Simulation summary

tetragonal PtS (space group P42/mmc, tetragonal)
functional: HSE06
theoretical smallest direct gap: 1.837 eV
measured: optical gap 0.8 eV (tetragonal, B17, polycrystal)

3C-CSi, pressurized to 3 GPa
functional: PBEsol
theoretical smallest direct gap: 4.456 eV
measured: CSi (cubic, F-43m) at ambient pressure: smallest direct gap 6.0 eV (300 K)